Calculated properties

hexagonal AlBN2 in No. 187; r2SCAN+rVV10; theoretical direct band gap: 2.886 eV
hexagonal molybdenum carbide MoC in No. 186; WC; DOS near EF (about ±0.2 eV): 0.423 states/eV per atom